{"compound": "monoclinic ZrO2", "system": "substitutional Sc impurity at the Zr site complexed with an O monovacancy, charge +2, spin 1/2, on the O site with 3 Zr at a mean 2.09 Å, about C1 symmetry, nucleus: Zr with 7 O at 2.03 to 2.27 Å, 2.22 Å from the atom with the most spin", "method": "HSE06", "remark": "the isotropic part is numerically unsure by about 3 MHz; the isotropic part lacks core polarization", "⁹¹Zr hyperfine interaction tensor eigenvalue closest to zero [MHz]": 5.81, "A(⁹¹Zr) principal value (middle in magnitude) [MHz]": 6.85, "zirconium-91 principal hyperfine coupling (largest in magnitude) [MHz]": 7.54}